Calculated properties

Crystal, Case, Functional, Interatomic distance R(Si-H) for the bond cleaved during the reaction [angstrom], Si-H MBO (bond broken on reaction), r_Pt–Si (bond formed during the reaction) [angstrom], MBO of the Pt–Si bond that forms in the reaction, r_Pt–H (bond formed during the reaction) [angstrom], MBO of the Pt–H bond that forms in the reaction
intermediate complex in the gas-phase oxidative addition reaction of PtCl2(CO) with SiH4 yielding PtH(SiH3)Cl2(CO), "singlet, both breaking and forming bonds present", ωB97X-D3(BJ), 1.72, 0.40, 2.46, 0.59, 1.63, 0.49